Simulation summary

r2SCAN predicts that off-center O on Rh's site in Rh2Si in Pnma (the 4c Rh site whose nearest neighbor is Si at 2.47 Å) (remark: not checked against measurements) has an E_f − E_f,min for O sites, Rh-rich limit bounded by zero native defect formation energy of 1.10 eV, an E_f − E_f,min for O sites, Si-rich limit bounded by zero native defect formation energy of 0.10 eV and a defect formation energy relative to the lowest-energy O site, with chemical potentials halfway between their extremes of 0.10 eV.

r2SCAN gives off-center O on Ni's site in NiSi2 in Fm-3m (remark: not checked against measurements; the real crystal may never be dilute in its defects) an E_f − E_f,min for O sites, Ni-rich limit bounded by zero native defect formation energy of 0.42 eV, an E_f − E_f,min for O sites, Si-rich limit bounded by zero native defect formation energy of 0.00 eV and a defect formation energy relative to the lowest-energy O site, with chemical potentials halfway between their extremes of 0.00 eV.

r2SCAN predicts that an O interstitial defect (O_i) in hexagonal Al5W in P6322, No. 182 (remark: not checked against measurements) has an E_f − E_f,min for O sites, Al-rich limit bounded by zero native defect formation energy of 0.00 eV, an E_f − E_f,min for O sites, W-rich limit bounded by zero native defect formation energy of 0.00 eV and a defect formation energy relative to the lowest-energy O site, with chemical potentials halfway between their extremes of 0.00 eV.

PBEsol predicts that an O interstitial defect (O_i) in cubic RuSi in Pm-3m, No. 221 (remark: not checked against measurements) has an E_f − E_f,min for O sites, Ru-rich limit bounded by zero native defect formation energy of 1.13 eV, an E_f − E_f,min for O sites, Si-rich limit bounded by zero native defect formation energy of 2.68 eV and a defect formation energy relative to the lowest-energy O site, with chemical potentials halfway between their extremes of 1.90 eV.